Calculated properties

Task: estimate the PET-OMAD-S (machine-learned potential) result for Pb<sub>2</sub>GeTe<sub>2</sub>Se [C2/c] (remark: doubtful: the cell and its end members may not have kept one structure).
Answer: enthalpy of mixing ΔH<sub>mix</sub> from the Immm end members Pb<sub>2</sub>GeTe<sub>3</sub> and Pb<sub>2</sub>GeSe<sub>3</sub> 3.984 meV atom⁻¹